tantalum(V) nitride, (001) thin film, about 10 Å thick by r2SCAN meta-GGA → CBM depth below vacuum 3.31 eV
Bi2Sb4Se6Te3, S substituting for Se (next to 3 Sb) in a sheet, 1 in 12 by DFT-LDA (remark: doubtful) → CBM depth below vacuum 5.21 eV
Pb2ZrTiO6 (Amm2), (010) surface, 4.0 Å film by DFT-LDA → CBM depth below vacuum 3.86 eV
Sn3Se4S2 (P-1), 2D sheet, 2 layers by PBE+D3(BJ) → CBM depth below vacuum 5.24 eV